formula  system  method  remark  ¹⁷O QCC (C_Q) [MHz]
a-InGaZnO₄ (low density, 5.53 g/cc)  O atom (bonded to 2 In and 1 Ga; 3.86 Å from the defect) at interstitial H (charge -1; as H on metal; nearest metals Zn at 1.6 Å, In at 2.0 Å, Zn at 3.2 Å, Zn at 3.3 Å and In at 3.7 Å)  LAK on r²SCAN geometries  such values missed their lab check; a learned potential made the glass; usually not the lowest form at this charge  2.96